DFT (r2SCAN) run on CuSrLi₃N₂ (No. 109) finished: electron effective mass m_n* (density of states) = 1.3 mₑ, N_c at room temperature = 3.5e+19 cm⁻³, energy offset of the second conduction band from the first = 0.00 eV, hole mass = 1.7 mₑ, hole DOS mass m_dh = 4.8 mₑ, effective DOS N_v (T = 300 K) = 2.6e+20 cm⁻³
r²SCAN+rVV10 run on ordered Rb₁.₅K₀.₅CeSe₃ (No. 12) finished: electron effective mass m_n* (density of states) = 34 mₑ, N_c at room temperature = 5e+21 cm⁻³, energy offset of the second conduction band from the first = 0.00 eV, hole mass = 2.0 mₑ, hole DOS mass m_dh = 3.1 mₑ, effective DOS N_v (T = 300 K) = 1.4e+20 cm⁻³
r²SCAN+rVV10 run on Fr₂Se₂O₅ (No. 8) finished: electron effective mass m_n* (density of states) = 3.2 mₑ, N_c at room temperature = 1.4e+20 cm⁻³, energy offset of the second conduction band from the first = 0.64 eV, hole mass = 6.0 mₑ, hole DOS mass m_dh = 7.1 mₑ, effective DOS N_v (T = 300 K) = 4.8e+20 cm⁻³
r²SCAN+rVV10 run on C₅H₈F₄N₂O (No. 15) finished: electron effective mass m_n* (density of states) = 8.0 mₑ, N_c at room temperature = 5.7e+20 cm⁻³, energy offset of the second conduction band from the first = 0.25 eV, hole mass = 16 mₑ, hole DOS mass m_dh = 10 mₑ, effective DOS N_v (T = 300 K) = 8.1e+20 cm⁻³